{"formula": "NiCu2Zn", "sg": "P4/mmm", "case": "at 8 GPa", "xc": "DFT (PBE)", "calculated band gap [eV]": 0.00}
{"formula": "Ni5Si3", "sg": "Cmmm", "xc": "DFT (PBEsol)", "V/N [Å^3/atom]": 10.7}
{"formula": "LiMnSb2", "sg": "P4/nmm", "case": "at the lattice parameters of MgMnSb2", "xc": "DFT (PBEsol)", "magnetic moment per atom [μ_B/atom]": 0.00}
{"formula": "MoPtS4", "sg": "P-6m2", "xc": "DFT (r2SCAN)", "remark": "doubtful: it includes the strain energy of another functional's geometry", "formation energy per atom [eV per atom]": -0.35}
{"formula": "GaSbSTe2", "case": "nanosheet", "xc": "DFT (PBE)", "remark": "doubtful", "conduction band minimum below the vacuum level [eV]": 5.72}
{"formula": "Hf2SnGeO8", "sg": "Cmmm", "case": "-0.75% biaxial strain in the (010) plane", "xc": "PBE0@PBE", "calculated band gap [eV]": 4.71}
{"formula": "Co3Pt2Pd", "sg": "P4/mmm", "case": "+1.6% strain applied along the [110] axis", "xc": "EAM (force field)", "V/N [Å^3/atom]": 13.0}
{"formula": "TiMoN2", "sg": "P-6m2", "xc": "DFT (PBEsol)", "a [Å]": 2.839, "c lattice constant [Å]": 5.529, "density [g/cc]": 7.391, "nearest-neighbor distance averaged over all atoms [Å]": 2.135, "d_min(Ti–first shell) [Å]": 2.163, "maximum first-shell Ti–neighbour separation r_max [Å]": 2.163}
{"formula": "Hf2V3N5", "sg": "R-3m", "case": "(0001) plane strained biaxially by +1.6%", "xc": "DFT (LDA)", "density of states within about 0.2 eV of the Fermi energy [states/eV per atom]": 0.724}
{"formula": "SnO2", "sg": "R32", "experiment": "SnO2 (P42/mnm): shear modulus = 101.7 GPa, Young's modulus = 233 GPa", "xc": "DFT (PBE)", "G_VRH [GPa]": 5.47, "isotropic Young's modulus in the Voigt–Reuss–Hill (VRH) scheme [GPa]": 15.20, "elastic stiffness constant C11 [GPa]": 24.45, "elastic stiffness constant C12 [GPa]": 13.94, "elastic stiffness constant C13 [GPa]": 23.86}
{"formula": "HfGeO4", "sg": "Cmmm", "case": "ε_biax = -2.4% in the (010) plane, all other strains zero", "xc": "DFT (PBEsol)", "calculated band gap [eV]": 1.91}
{"formula": "GeSe", "case": "nanosheet, isotropic in-plane strain of -1%", "xc": "DFT (LDA)", "remark": "without LO-TO splitting", "maximum zone-center phonon frequency (no LO-TO splitting) [1/cm]": 234}
{"formula": "Cu2InGaO4", "sg": "P2/m", "xc": "DFT (PBE)", "V/N [Å^3/atom]": 13.0}
{"formula": "Mg2Cd3STe4", "sg": "Cm", "xc": "DFT (PBE)", "me* [m0]": 0.12}
{"formula": "Ba2ZrTiS6", "sg": "P-3m1", "case": "-1.2% biaxial strain in the (11-20) plane", "xc": "DFT (PBEsol)", "ΔE vs. the undeformed cell [meV per atom]": 2.353, "direction-averaged in-plane stress σip (positive for tension) [GPa]": -1.120}
{"formula": "Ti2CN", "sg": "R-3m", "case": "ε_biax = +2.25% in the (0001) plane, all other strains zero", "xc": "AM05", "density of states within about 0.2 eV of the Fermi energy [states/eV per atom]": 0.327, "mean Fermi speed [10⁵ m/s]": 5.944}